Computed values

- wurtzite aluminum nitride, $\mathrm{Pd_{Al}}$, neutral defect with 3 unpaired electrons, directionally averaged: r2SCAN + T-matrix and Boltzmann transport (remark: this method missed its lab check; leaves out scattering by the defect's spin or reorientation) threshold defect concentration (lowering the lattice thermal conductivity at 300 K by 10%) 2.3e+18 cm⁻³, threshold defect concentration (lowering the lattice thermal conductivity at 300 K by 50%) 5.3e+19 cm⁻³
- hydroxylated m-ZrO$_2$($\bar{1}$11) at a bridging OH coverage of 4.5 nm⁻², surface O atom (bonded to 2 H and Zr; donating an H bond to S; 1.0 Å above the adsorbate-free surface's top heavy atom) beside reacted EtSH (split into C2H5S (on Zr) and H (on O)), adsorbate coverage of 0.75 per nm²: r2SCAN ΔSCF on r2SCAN+rVV10 geometries (remark: its lab check passed, but had no case like this; other products may be lower) core-level O 1s binding energy (from the vacuum level of the adsorbate-free surface, calibrated to one measured line) 538.00 eV, core-level O 1s binding-energy shift (relative to the substrate's own line) 3.34 eV, initial-state part of the O 1s shift (relative to the substrate's own line) 1.59 eV, final-state (screening) part of the O 1s shift (relative to the substrate's own line) 1.75 eV
- GaAs (F-43m) with Be on 1.56% of the Ga sites (3.4×10²⁰ cm⁻³), periodic array of neutral dopants, at the undoped r2SCAN lattice, no spin-orbit coupling: r2SCAN meta-GGA (remark: the same calculation in HSE06 missed its lab check) rise of the absorption edge 0.294 eV, optical effective mass of the holes 0.400 m_e, unscreened plasma energy 1.09 eV
- SiI$_3$N(CH$_3$)$_2$ adspecies on the Si termination of tetragonal MoSi$_2$(112): detailed balance with unit sticking on rev-vdW-DF2 (remark: this method missed its lab check on binding energies) log10 of the desorption rate constant in s⁻¹ (200 °C) 7.4, log10 of the desorption rate constant in s⁻¹ (300 °C) 9.4, log10 of the desorption rate constant in s⁻¹ (400 °C) 10.8
- Si:Te (Fd-3m, [Te] = 7.7×10²⁰ cm⁻³, 1.56% of Si sites), without spin-orbit coupling, periodic arrangement of neutral dopant atoms, undoped bulk r2SCAN cell dimensions: TASK on r2SCAN geometries (remark: not checked against measurements) shift on doping of the lowest level into which the conduction band edge splits -0.222 eV, spectral weight of the lowest level into which the conduction band edge splits 74 %, shift on doping of the second-lowest level into which the conduction band edge splits -0.029 eV, spectral weight of the second-lowest level into which the conduction band edge splits 9 %, shift on doping of the third-lowest level into which the conduction band edge splits 0.317 eV, spectral weight of the third-lowest level into which the conduction band edge splits 13 %
- a 3-atom Rh cluster on Cu(111), lowest flat-lying form: r2SCAN+rVV10 shortest Rh-Rh distance within the cluster 2.49 Å, shortest distance to a surface Cu atom 2.37 Å, net Bader charge on the cluster -0.39 e, net Hirshfeld spin moment on the cluster 2.7 μB, adhesion energy against the free cluster frozen in this shape (positive if bound) 7.28 eV
- α-cristobalite SiO$_2$(101) with 4.9 Q3 silanols (single Si-OH) per nm², reaction O-SiH3* + H2O2 → O-SiH2(OH)* + H2O (oxidant's insertion; following O-H* + SiH3(NiPr2) → O-SiH3* + HNiPr2; the grafted Si is bonded to one O of the surface), in-plane supercell area 1.63 nm²: r2SCAN+rVV10 zero-point correction to the activation barrier (from an intermediate) -0.05 eV, zero-point correction to the transition-state energy (relative to the separated reactants) 0.00 eV, zero-point correction to the adsorption energy before reaction 0.07 eV, zero-point correction to the reaction energy (from the separated reactants to the separated products) 0.06 eV
- first intermediate in the aqueous cleavage of the In-O bond of In(OH)F(H2O)-OIn(OH)2(H2O) (a cluster model of In2O3) by H2O2 (keeping its O-O bond), 3 further explicit waters, etchant at 1 mol/L, a path on which the metal first binds the new group; at this point: with the bond whole and a new group other than water on the metal: B3LYP-D4/C-PCM In-O distance (bond to the leaving group) 2.181 Å
- isolated neutral S–Te atom pair, minimum-energy electronic state among those found: scalar-relativistic r2SCAN energy of the next electron configuration found above the lowest (0.8 Å apart) 0.87 eV
- Cr diffusion along the Σ9 (221)[1-10] symmetric tilt grain boundary in fcc Au: r2SCAN meta-GGA (remark: this method missed its lab check; may depend on the cell's width) activation energy in the easiest direction minus the bulk's -0.25 eV, activation energy in the easiest direction minus the bulk's, plus the segregation energy -0.25 eV
- silicon-I, $\mathrm{V_{Si}}$-$\mathrm{Ge_{Si}}$, net magnetization 0 μB (q = +2), 1 μB (q = +1): r2SCAN meta-GGA (remark: one charge would lose its carrier to a band; this method missed its lab check) transition level above valence band (+2/+1) -0.12 eV, transition level below conduction band (+2/+1) 0.89 eV
- Ru substituting for one Si atom at a depth of 5.1 Å in Si-terminated PtSi(011), shortest axis b, longest axis c, ruthenium relaxes out of the lattice site: rev-vdW-DF2 height of Ru above the clean surface's top atoms -3.12 Å, displacement of Ru from the lattice site 1.94 Å, distance from Ru to the nearest Si 2.30 Å, distance from Ru to the nearest Pt 2.54 Å, Bader charge of Ru -0.57 e, largest displacement of a host atom 0.38 Å
- a-TiO$_2$ with a surface OH coverage of 4.1 per nm², MoCl5 adsorbed on a full inhibitor layer of butylphosphonic acid (bound by BuPO3H2 + OH* → PC4H10O3* + H2O; 3.4 per nm²), in-plane cell area 1.46 nm²: transition-state theory on r2SCAN+rVV10 (remark: not checked against measurements; one patch of a glass that a learned potential made; with estimated vibrations) Arrhenius activation energy of molecular desorption (400 °C) 0.60 eV, log10 of the prefactor of molecular desorption in s⁻¹ (400 °C) 16.5, log10 of the rate constant of molecular desorption in s⁻¹ (250 °C) 10.8, log10 of the rate constant of molecular desorption in s⁻¹ (400 °C) 12.1, log10 of the rate constant of molecular desorption in s⁻¹ (550 °C) 12.9
- gas-phase reaction TeH(iPr) → TeH2 + propene: PBE0-D3(BJ) (remark: not checked against measurements) activation enthalpy at 298 K (one step) 191.0 kJ/mol, activation entropy at 298 K and 1 bar (one step) 30 J/(mol K)
- oxidation of the Ge-Sn bond in the GeSn cluster model GeH$_3$-SnH$_3$ by aqueous peracetic acid, extra explicit H2O: 3, etchant: 1 mol/L, mechanism: one-step oxidation: r2SCAN-D4/SMD//B3LYP-D4 (remark: this method missed its lab check; B3LYP-D4 and ωB97M-V disagree, so the saddle may be misplaced) Gibbs energy barrier at 25 °C (largest rise from the reactants or any minimum reached first) 80.6 kJ/mol, log10 of the Eyring rate per bond in s⁻¹ (25 °C, 1 mol/L of etchant) -1.3
- electron-attachment-induced cleavage of vapor-phase CClBrI$_2$ into neutral CClBrI and the atomic iodine anion: B2GP-PLYP-D3(BJ)//ωB97X-D3(BJ) (remark: not checked against measurements) thermochemical threshold energy at 0 K -1.26 eV
- 3C-SiC crystal (F-43m) with 3.0×10²¹ gallium atoms per cubic centimeter incorporated on 6.25% of its silicon sites, without spin-orbit coupling, periodic arrangement of neutral dopant atoms, undoped bulk r2SCAN cell dimensions: HSE06 on r2SCAN geometries (remark: this method missed its lab check) calculated change in the band gap on doping (between the host-like band edges) -0.090 eV
- Ti-site-substituted SrTiO$_3$ in the perovskite structure (1 Ce per 8 f.u.), stress-free, space group R3: r2SCAN+rVV10 (remark: not checked against measurements) share of O in the valence band edge 0.92, share of Ce in the conduction band edge 0.99
- glassy Si$_2$N$_2$O, one H2O molecule, TS geometry, bottleneck site of one supercell, within a ring formed by 7 Si, 5 N and 2 O atoms, centred 1.79 Å from the closest atom of the undistorted network, shortest contact H···O = 1.42 Å: r2SCAN+rVV10 (remark: a learned potential made the glass; for the intact gas, which may also react with the glass) harmonic wavenumber of the guest with the glass held still (highest mode) 3510 cm-1, harmonic wavenumber of the guest with the glass held still (2nd highest mode) 2590 cm-1, harmonic wavenumber of the guest with the glass held still (3rd highest mode) 1620 cm-1, harmonic wavenumber of the guest with the glass held still (4th highest mode) 1220 cm-1, harmonic wavenumber of the guest with the glass held still (5th highest mode) 970 cm-1, harmonic wavenumber of the guest with the glass held still (6th highest mode) 670 cm-1
- β-silicon carbide, $\mathrm{Ni_{Si}}$, q = -1, 3 unpaired spins: DFT (PBEsol) (remark: its small supercell probably lowers the symmetry; from a small supercell, whose images affect the defect strongly) on-site force constant of Ni (softest direction) 13.3 eV/Å², on-site force constant of Ni (intermediate direction) 13.3 eV/Å², on-site force constant of Ni (stiffest direction) 13.5 eV/Å²
- gaseous WF2(NH2), name: amidodifluorotungsten: ωB97M-V without VV10//ωB97X-D3(BJ) (remark: a ground state's spin is unsure) dipole moment 2.08 D
- subsurface interstitial O under the Ni-terminated δ-Ni2Si(100) surface, axes b < a < c, the most weakly bound atom of an adsorbed layer of 5.7 O atoms/nm² (3 per cell), with the others left on the surface, most stable site up to 2.15 Å deep: r2SCAN+rVV10 on rescaled rev-vdW-DF2 geometries (remark: the same calculation in rev-vdW-DF2 missed its lab check on pure metals; reference state: metastable, as a structure with a displaced host atom lies lower) energy relative to O on the surface 1.19 eV
- C diffusion along the coincidence interface of Rh(111) with Ti-terminated TiN(111), matched at 16:13 surface cells, rotated by 13.9°, TiN strained by -0.4% and -0.4%: RPBE (remark: the same calculation in r2SCAN missed its lab check; an idealized interface) energy of the interstitial C above the most stable state of C there 0.00 eV
- a-Al$_2$O$_3$ with a surface OH coverage of 7.2 per nm², MoO2Cl2 adsorbed on a full inhibitor layer of (diethylamino)trimethylsilane (bound by SiMe3(NEt2) + H* → SiC3H9* + C4H11N; 2.7 per nm²), less one molecule per cell,, in-plane cell area 1.11 nm²: r2SCAN+rVV10 (remark: not checked against measurements; one patch of a glass that a learned potential made; the slab has a lower form) molecular adsorption energy (negative if bound) -1.25 eV